Computed values

Calculations on YGaAlN₃ (space group Cc) with PW91 (remark: doubtful: it includes the strain energy of another functional's geometry) yield a relative energy vs. the Cm ordering with 57% heteroatomic pairs of -2.683 meV atom⁻¹.